compound  case  functional  remark  initial-state oxygen 1s core-electron binding energy minus its mean value in the film without defects [eV]  defect-induced initial-state shift in the O 1s binding energy of the same atom [eV]
amorphous InGaZnO₄ quenched at 270 K/ps  O atom (bonded to 3 In and 1 Ga; 3.94 Å from the defect) at an O vacancy (charge 0; the missing O was bonded to 2 In and 2 Zn; nearest metals Zn at 1.7 Å, In at 1.9 Å, In at 2.1 Å, Zn at 2.6 Å and Zn at 3.2 Å)  r2SCAN  not checked against measurements; a learned potential made the glass; with the core hole its sign may differ  0.36  -0.07